| Compound | Symmetry | System | Functional | Remark | Result |
|---|---|---|---|---|---|
| tin zinc telluride (SnZnTe2) | P63mc, No. 186 | - | sX-LDA | - | theoretical band gap 0.38 eV |
| Ti2Fe3Pt3 | Pmmm | - | DFT-r2SCAN | doubtful: it includes the strain energy of another functional's geometry | formation energy from the elements -0.58 eV per atom |
| Sr-Mg-Cu-In compound SrMg2CuIn | I4mm, No. 107 | - | DFT-r2SCAN | - | theoretical band gap 0.00 eV |
| Fe-Ni-Al-Ga compound Fe4Ni2AlGa | P-4m2, No. 115 | 2 + 2 superlattice | DFT (LDA) | - | magnetic moment per atom 1.14 Bohr magnetons per atom |
| Ti6GeSb | Amm2 | 1 + 1 superlattice | PET-OMat-S (machine-learned potential) | - | max. Γ phonon freq. (computed cell) 285.2 cm-1 |
| PbSnSe2 | - | sheet, two layers, turned 180°, Pb over Sn | rVV10 | - | mean density of states in a window of roughly ±0.2 eV centred on EF 0.366 states/eV per atom; interlayer binding energy of the bilayer 0.707 J/m² |
| BeCu2SiSe2S2 | Amm2 | 1 + 1 superlattice | DFT-PBEsol | - | formation energy from the elements -0.46 eV per atom |
| cerium iridium silicide (CeIrSi) | I41md, No. 109 | - | r2SCAN+rVV10 | - | mean density of states in a window of roughly ±0.4 eV centred on EF 2.046 states/eV per atom |
| Ti-Ga-Cu-Zn compound Ti4GaCuZn6 | P2/m, No. 10 | 1 + 1 superlattice | DFT-PBEsol | - | formation energy from the elements -0.24 eV per atom |
| titanium aluminum boride (TiAlB4) | P6/mmm, No. 191 | 1 + 1 superlattice | DFT-HSE06 | - | mean density of states in a window of roughly ±0.4 eV centred on EF 0.197 states/eV per atom |
| RbSScSe | Pm, No. 6 | 3 + 3 superlattice | DFT-HSE06 | - | theoretical band gap 2.55 eV |
| W-Ni-Rh compound WNiRh | C2/m, No. 12 | 2 + 2 superlattice | PBEsol+DMFT | - | largest local d moment surviving at long times in the paramagnet 0.077 μB; largest instantaneous d-shell magnetic moment 1.262 μB; quasiparticle mass enhancement 1.176 |